Simulation summary

[r2SCAN meta-GGA] DyPtAu (No. 107): shear modulus = 39 GPa, modulus of elasticity = 106 GPa
[r²SCAN+U] Cu2Cr2GeO6 (No. 12): shear modulus = 49 GPa, modulus of elasticity = 131 GPa